DFT results

We ran r2SCAN + SOC on Cs2SiP2 (No. 72) and found that its 900 K intrinsic carrier concentration is 9.7e+15 per cm³.
When electrons in As2Te5 (C2/m) is calculated with r2SCAN + SOC (remark: The undoped crystal's own electrons and holes change the coefficient by 10 μV/K or more up to 10²⁰ per cm³ at 300 K, up to 10²⁰ at 600 K and up to 10²⁰ at 900 K, and the second set's often at heavier doping and lower temperature too. Those values, of which some even have their sign reversed, hang on the overlap, and on giving electrons and holes the same relaxation time. r2SCAN can close a real gap. HSE06 gives these bands no gap), the 900 K Seebeck coefficient when doped to 1e+18 carriers per cubic centimeter is -28 μV K⁻¹, the 900 K Seebeck coefficient when doped to 1e+19 carriers per cubic centimeter is -32 μV K⁻¹, the 900 K Seebeck coefficient when doped to 1e+20 carriers per cubic centimeter is -70 μV K⁻¹ and the 900 K Seebeck coefficient when doped to 1e+21 carriers per cubic centimeter is -90 μV K⁻¹.
When BaGe2P2 (P42mc) (at 600 K) is calculated with r2SCAN, the wavenumber below which modes carry 50% of the heat in a polycrystal with 100 nm grains is 38 1/cm and the wavenumber below which modes carry 90% of the heat in a polycrystal with 100 nm grains is 108 1/cm.
We ran r2SCAN on LiMnSb (P4/nmm) (at 300 K) and found that its median phonon MFP for thermal transport is 69 nm, its median group speed of heat-conducting phonon modes is 2.0 km s⁻¹ and its median relaxation time of heat-carrying phonons is 28 ps.